{"formula": "α-cristobalite SiO2(101) with 4.9 single silanols per nm²", "case": "band of the Hf-Cl stretch of Cl bonded to Hf (the higher in wavenumber of 2 such; one mode per cell) at the reacting site after the step Ta-O-H* + HfCl4 → Ta-O-HfCl3* + HCl (earlier: TaCl5 binds at O-H and loses Cl as HCl, then H2O replaces the grafted group's Cl with OH, releasing HCl (four times)), 1.6 nm² cell", "xc": "PBEsol", "remark": "the product may have lower forms", "⟨d⟩ of the stretching bonds [Å]": 2.310}
{"formula": "otherwise H-covered Si(001)-2×1", "case": "band of the symmetric Si-H stretch of SiH3 bonded to Si (one mode per cell) at the reacting site after the step Si2H6(g) → SiH3* + SiH3* (at the two atoms of one dimer (bare Si and bare C)), 2.4 nm² cell", "xc": "PBEsol", "remark": "the product may have lower forms", "⟨d⟩ of the stretching bonds [Å]": 1.502}